Simulation summary

GaAl2As3 in P3m1 / B3LYP / calculated widest gap in the density of states around EF 2.347 eV / calculated electronic gap between occupied and empty levels 2.347 eV
rucklidgeite (PbBi₂Te₄), ultrathin sheet, thickness 1 layer / rev-vdW-DF2 / electron affinity χ 4.6 eV
orthorhombic Rb₂Pd₃Se₄(010) slab in Fddd, orthorhombic, 11.3 Å thick layer / revPBE (remark: doubtful: it includes the strain energy of another functional's geometry) / E_surf 0.6 J/m^2
tetragonal RuIrGeSi(110) slab in P4mm, tetragonal, 10.3 Å thick layer / PBEsol / average DOS within approximately ±0.2 eV of the Fermi level 0.506 states/eV per atom
rhombohedral ordered AlP₀.₅Sb₀.₅(112̄0) slab in R3m, rhombohedral, 4.1 Å thick layer / PBE / VBM depth below vacuum 5.4 eV
trigonal GaAl₂PAs₂ in P3m1, trigonal, neutral P interstitial (Pᵢ), 24 atoms per supercell / PBEsol (remark: doubtful: the moment doesn't fit the electron count, so bands are partly filled on this k-mesh) / total magnetic moment per cell 0.554 μB / highest spin moment of any atom 0.076 μB
GaAl2AsSb2 in Imm2 / PBE (remark: doubtful) / conduction-band effective mass 0.06 m_e
tetragonal BiMoN₃ in P4mm, tetragonal, ultrathin sheet, number of layers: 2 / LDA / average DOS within approximately ±0.2 eV of the Fermi level 0.423 states/eV per atom
rhombohedral ZrNb₃C₄ in R3̄m, rhombohedral, substitutional P impurity at the C site (P_C) (next to 3 Nb and 3 Zr), with 6.25% phosphorus / PBEsol / average DOS within approximately ±0.4 eV of the Fermi level 0.314 states/eV per atom
YPtGa3 in I-4m2, Zn substituting for Ga (5-fold site), 1 in 15 / LDA / average DOS within approximately ±0.4 eV of the Fermi level 0.421 states/eV per atom
orthorhombic Al₂Cu in Cmcm, orthorhombic, neutral Al monovacancy (V_Al) (next to 6 Al and 6 Cu), supercell size: 36 atoms, chemical potential limit: Al-rich / MACE-MPA-0 (machine-learned potential) / E_form 0.2 eV
cubic indium metal (In) in Im3̄m, cubic, substitutional Cd dopant (Cd_In), substituted fraction x = 1/32 / r2SCAN (remark: doubtful) / average DOS within approximately ±0.4 eV of the Fermi level 0.491 states/eV per atom
tetragonal stannic sulfide (SnS₂) in I4̄2d, tetragonal, (110) slab, 15.2 Å thick layer / HSE06@PBE / calculated direct band gap 2.486 eV [expt.: bulk SnS2 (CdI2 type (C6), P-3m1): smallest direct gap 2.88 eV (direct transition, optical absorption)]
rhombohedral K₄BePAs(112̄0) slab in R3m, rhombohedral, 11.3 Å thick layer / HSE06 / VBM depth below vacuum 2.9 eV
Zn2Ni2TiSiO8 in Imm2 / PBEsol / hole effective mass mh* harmonically averaged over directions 1.646 m_e / Voigt–Reuss–Hill shear modulus 66.04 GPa / VRH Young's modulus 178.2 GPa / highest phonon frequency at q = 0 for the cell used in the calculation 766.6 cm-1 / highest spin moment of any atom 1.513 μB / formation energy referenced to the F4̄3m phases of Ni₄TiSiO₈ and Zn₄TiSiO₈ 0.984 meV/atom
tetragonal HfTaC₂ in P4/mmm, tetragonal / PET-OMat-S (machine-learned potential) / C44 168.6 GPa
monoclinic Mo₄S₅SeTe₂ in Cm, monoclinic, ultrathin sheet, number of layers: 2 / r2SCAN+D3(BJ) / cleavage energy 0.5 J/m^2
TaW, slab model of the (100) surface, thickness ≈ 11 Å, Ru substituted for the outermost W / rev-vdW-DF2 / electron work function 4.2 eV
monoclinic SbTaSe₄ in Cm, monoclinic, ultrathin sheet, number of layers: 2 / LDA / average DOS within approximately ±0.2 eV of the Fermi level 0.307 states/eV per atom
ilmenite nickel titanium trioxide(101̄1) slab, 8.4 Å thick layer / HSE03 / net magnetization 0.4 Bohr magnetons per atom
tetragonal cerium nickel borocarbide (CeNi₂B₂C) in I4/mmm, tetragonal, (100) slab, 5.4 Å thick layer / rev-vdW-DF2 / average DOS within approximately ±0.2 eV of the Fermi level 1.289 states/eV per atom / spin polarisation near the Fermi level 47.98 % / highest spin moment of any atom 0.819 μB
tetragonal ordered AgBr₀.₅Cl₀.₅ in P4/mmm, tetragonal / PBEsol (remark: doubtful: it includes the strain energy of another functional's geometry) / formation energy referenced to the Fm3̄m phases of AgBr and AgCl 5.728 meV/atom
monoclinic In₃Al₂GaP₃As₃ in Cm, monoclinic / SCAN (remark: doubtful: it includes the strain energy of another functional's geometry) / formation energy referenced to the R3m phases of InAlPAs and InGaPAs 0.802 meV/atom
rhombohedral Si₃C₂ in R3̄m, rhombohedral, substitutional B impurity at the C site (B_C) (site 2 of 2), substituted fraction x = 1/16 / PBE / unit-cell parameter a 3.198 Å / cell parameter along the c axis 41.02 Å / mean dopant–neighbour distance over the 4 closest atoms 1.954 Å / relative variation of the volume per atom 1.584 %
titanium(IV) oxide (TiO₂), slab model of the (110) surface, thickness ≈ 8 Å, Se substituted for the outermost O / RPBE / net magnetization 0.2 Bohr magnetons per atom
Al2Ir in P4/mmm, neutral Ir-on-Al antisite, 24-atom cell, Ir-rich / PW91 (remark: doubtful: it includes the strain energy of another functional's geometry) / E_form -0.2 eV
ThTl₃, slab model of the (111) surface, thickness ≈ 11 Å, La substituted for the outermost Th / r2SCAN+SOC (remark: doubtful) / average DOS within approximately ±0.2 eV of the Fermi level 0.617 states/eV per atom
stishovite (silicon(IV) oxide) in P4₂/mnm, tetragonal, (110) slab, 11.8 Å thick layer / HSE06@PBE / electron affinity χ 3.4 eV [expt.: SiO2 (amorphous): electron affinity 0.9 eV (300 K, approximate)]
tetragonal Co₂NiSi₆(100) slab in I4/mmm, tetragonal, 3.8 Å thick layer / r2SCAN / ⟨dNN⟩ 2.270 Å / film thickness t from the outermost nuclear positions 2.044 Å / closest atom–atom distance 2.252 Å
rhombohedral ordered CdSe₀.₂Te₀.₈ in R3m, rhombohedral, substitutional As impurity at the Te site (As_Te) (site 1 of 4), substituted fraction x = 1/16 / LDA (remark: doubtful: it includes the strain energy of another functional's geometry) / substitution energy E_sub 1.4 eV
trigonal Hf₂ZrC₃(101̄0) slab in P3̄m1, trigonal, 5.7 Å thick layer / PBEsol / electron work function 4.1 eV
rhombohedral ordered CdS₀.₂Te₀.₈ in R3m, rhombohedral / PET-OMat-S (machine-learned potential) / atomic volume 34 A^3/atom